{"compound": "H/Ge(111) at a coverage of one H on every top-layer Ge atom", "system": "etch step (*Ge)GeHF2 + H2O(g) → *GeH + GeHF2(OH)(g) (H2O breaking the last Ge-Ge back bond), cell area 1.25 nm²", "method": "HSE06-D3(BJ)//r2SCAN+rVV10", "remark": "r2SCAN+rVV10 missed its lab check on barriers", "activation barrier relative to the adsorbed reactants [eV]": 1.90, "TS energy relative to isolated reactants [eV]": 1.64, "activation energy of the reverse reaction starting from the adsorbed products [eV]": 1.47, "effective activation energy E_a,eff (largest rise from any state to any subsequent state, desorption included) [eV]": 1.90}
{"compound": "NH2-terminated α-cristobalite SiO2(101) at 4.9 NH2 nm⁻²", "system": "etch step (*O)3SiF + H2O(g) → (*O)2SiF(OH) + *OH (H2O breaking the Si-O back bond), cell area 1.63 nm²", "method": "RPBE//r2SCAN+rVV10", "remark": "r2SCAN+rVV10 missed its lab check on barriers; the surface is metastable, as it has a lower form", "activation barrier relative to the adsorbed reactants [eV]": 1.60, "TS energy relative to isolated reactants [eV]": 1.38, "back-reaction barrier [eV]": 1.12}
{"compound": "Cl/Si(100)-(2×1) with Cl-Si-Si-Cl dimers", "system": "etch step (*Si)2(*SiCl)Si• + PF5(g) → (*Si)2(*SiCl)SiF + PF4(g) (the dangling bond taking F from PF5), cell area 1.18 nm²", "method": "HSE06-D3(BJ)//r2SCAN+rVV10 with a ωB97M-V cluster correction", "remark": "r2SCAN+rVV10 missed its lab check on barriers; semilocal DFT tends to lower or remove radicals' barriers", "activation barrier relative to the adsorbed reactants [eV]": 1.23, "TS energy relative to isolated reactants [eV]": 1.00, "activation energy of the reverse reaction starting from the adsorbed products [eV]": 1.41, "effective activation energy E_a,eff (largest rise from any state to any subsequent state, desorption included) [eV]": 1.23}
{"compound": "NH2/NH-terminated β-Si3N4(0001) (6.0 NH2/nm², 6.0 NH/nm²)", "system": "etch step (*N)2Si(OH)2 + HF(g) → (*N)SiF(OH)2 + *NH (HF breaking the Si-N back bond; once the site has reacted with 1 H2O; the site also has a dative bond to *NH2), cell area 1.50 nm²", "method": "r2SCAN+rVV10", "remark": "this method missed its lab check on barriers; a higher saddle may lie on the way; a lower path may exist; includes the relief of any strain from the step before", "activation barrier relative to the adsorbed reactants [eV]": 1.23, "TS energy relative to isolated reactants [eV]": 0.38}